Computed values

Crystal  Space group  Method  Remark  Result
PdSeS  Pca2₁, #29  DFT-r2SCAN  doubtful: it relaxed to a cell whose proportions differ from the given one's by over 8%  formation energy per atom -0.34 eV/atom
Ti₂CN  P4/mmm, #123  PET-OMat-S (machine-learned potential)  -  volume 9.9 Å³ per atom